Zr4CO in Pnc2, neutral Va_{O}, vs. pure elements, 24 atoms/cell | SevenNet-l3i5 (machine-learned potential) | defect formation energy: 5.31 eV
Zr3CN2 in P-6m2, neutral Va_{C}, vs. pure elements, 36 atoms/cell | DFT (PBEsol) | defect formation energy: 0.82 eV
ordered Hf1.5Zr0.5NbN3 in P-6m2, neutral Va_{Hf} (site 2 of 2), vs. pure elements, 48 atoms/cell | MS-PBEl (remark: doubtful: it includes the strain energy of another functional's geometry) | defect formation energy: 3.30 eV
ordered Mg0.5Zn1.5SiO4 in C2, neutral Va_{Zn} (site 2 of 2), vs. pure elements, 28 atoms/cell | r2SCAN meta-GGA | defect formation energy: 7.23 eV
Sn4Ga2In5 in C2/m, neutral Va_{Sn} (8-fold site), vs. pure elements, 33 atoms/cell | PET-MAD-S 1.6 (machine-learned potential) | defect formation energy: 0.10 eV
CuRu4Ti5 in P4/m, neutral Va_{Ti} (next to 8 Ru), vs. pure elements, 30 atoms/cell | HSE06 hybrid DFT (remark: doubtful: it includes the strain energy of another functional's geometry) | defect formation energy: 3.98 eV
GaZr2N in P6_3/mmc, neutral Va_{Ga}, vs. pure elements, 32 atoms/cell | MACE-MPA-0 (machine-learned potential) | defect formation energy: 2.07 eV
ordered Ga0.25Al0.75P0.75As0.25 in Cm, neutral Va_{Al} (next to 1 As and 3 P), vs. pure elements, 32 atoms/cell | PBEsol+D3(BJ) (remark: doubtful: it includes the strain energy of another functional's geometry) | defect formation energy: 5.06 eV